Simulation summary

Calculations on a complex of Si replacing Hf and Sr replacing Hf (SiHf–SrHf) in monoclinic hafnium oxide (charge -2, C1 symmetry, local vibrational mode: the 3rd highest of 3) with RPBE at r²SCAN's lattice (remark: its lab check passed, but had no case like this; may lie within the host's longitudinal optical band) yield a harmonic vibrational frequency of 823 1/cm.